Crystal, Symmetry, Case, Method, Remark, log₁₀ cv for 50% Ar trapping at 100 °C (cv in vacancies per host atom), log₁₀ cv for 50% Ar trapping at 400 °C (cv in vacancies per host atom), log₁₀ cv for 50% Ar trapping at 800 °C (cv in vacancies per host atom)
Ta2N, P-31m, Ar trapped at a vacancy of Ta, r2SCAN+rVV10 on rescaled r2SCAN geometries, "not checked against measurements; the lowest interstitial has a host atom off its site, which may take a high barrier to reach; in the undisturbed crystal it would dissolve less, bind to vacancies more strongly and perhaps move faster", -87.9, -48.8, -30.7
orthorhombic TiSi2 (titanium disilicide), Cmcm, "Ar bound to the Si vacancy, lowest-energy Si site", r2SCAN+rVV10 on rescaled r2SCAN geometries, "not checked against measurements; the lowest interstitial has a host atom off its site, which may take a high barrier to reach; the small cell strains the interstitial, raising its energy; includes the vacancy's move to another kind of site", -63.9, -35.6, -22.4